With r²SCAN, we obtain for C$_{2}$ScTa in C2/m a ΔH$_{f}$ of -0.8 eV atom⁻¹.
With PBE, we obtain for SrPt3Sb in P4mm a ΔH$_{f}$ of -0.6 eV atom⁻¹.
With r2SCAN+D4, we obtain for GaGe3HTe4 in P3m1 a ΔH$_{f}$ of -0.1 eV atom⁻¹.
With PBEsol, we obtain for AuSbYb in P6$_{3}$mc a ΔH$_{f}$ of -0.8 eV atom⁻¹.
With r²SCAN, we obtain for Li$_{7}$RhRu in P3m1 a ΔH$_{f}$ of 0.2 eV atom⁻¹.
Calculations on H$_{3}$KMg in Pm$\bar{3}$m with r2SCAN+rVV10 yield a ΔH$_{f}$ of -0.4 eV atom⁻¹.
With r2SCAN+rVV10, we obtain for B$_{2}$OS$_{2}$ in C2/c a ΔH$_{f}$ of -1.1 eV atom⁻¹.
Calculations on CLu$_{2}$O$_{2}$Pt in Immm with r2SCAN+rVV10 yield a ΔH$_{f}$ of -2.3 eV atom⁻¹.
Calculations on rock-salt AgBr in Fm$\bar{3}$m with vdW-DF-cx yield a ΔH$_{f}$ of -0.3 eV atom⁻¹. In the lab, AgBr (Fm-3m) shows a formation enthalpy of -100.4 kJ/mol, or -0.5203 eV/atom (298.15 K).
With r²SCAN, we obtain for CdLi$_{2}$S$_{4}$Si in Pmn2$_{1}$ a ΔH$_{f}$ of -1.1 eV atom⁻¹.
With HSE06+D3, we obtain for Br$_{2}$Sn in P$\bar{3}$m1 a ΔH$_{f}$ of -0.8 eV atom⁻¹. In experiments on Br2Sn (Pnma), the formation enthalpy is -62.14 kcal/mol (298 K).
With r2SCAN+rVV10, we obtain for Cl$_{2}$Hg$_{3}$Se$_{2}$ in I2$_{1}$3 a ΔH$_{f}$ of -0.6 eV atom⁻¹.
With r2SCAN+rVV10, we obtain for SiAsCl in Pnnm a ΔH$_{f}$ of -0.7 eV atom⁻¹.
With r²SCAN, we obtain for Ga$_{7}$Rb in R$\bar{3}$m a ΔH$_{f}$ of -0.1 eV atom⁻¹.
With HSE06, we obtain for AgCa$_{3}$Na$_{2}$Sb$_{3}$ in Amm2 a ΔH$_{f}$ of -0.9 eV atom⁻¹.
Calculations on PRuTa in Pnma with r²SCAN yield a ΔH$_{f}$ of -0.8 eV atom⁻¹.